{"formula": "a free-standing (010) film of 6 cation layers cut from monoclinic (P21/c) HfO2", "case": "with 1 × (O added as a peroxide) on each face per 26 Å² cell", "xc": "PBEsol on r2SCAN+rVV10 geometries", "remark": "not checked against measurements", "surface formation energy (mean of both faces, relative to the crystal and free O2 at 0 K) [J/m^2]": 1.4, "formation energy relative to monoclinic P21/c bulk and gas-phase O2 at 0 K [meV per cation]": 373.7, "energy to add oxygen from O2 to the adsorbate-free film as peroxide, per added atom (negative if downhill) [eV]": -0.189, "absolute value of the vacuum-level discontinuity across the film [eV]": 0.00}
{"formula": "4H-silicon carbide", "sg": "P63mc", "case": "vacancy–vacancy complex (Vac_C–Vac_C), 4H polytype, charge -1, spin 1/2, on the quasi-cubic site of C and the quasi-cubic site of C, about C1 symmetry, nucleus: Si with 4 C at 1.88 to 1.89 Å, 3.05 Å from the atom with the most spin", "xc": "r2SCAN on HSE06 geometries", "remark": "the isotropic part lacks core polarization", "isotropic hyperfine constant a(²⁹Si) [MHz]": -27.6, "anisotropic HF interaction constant b for ²⁹Si (defined by A∥ = a + 2b) [MHz]": -2.33}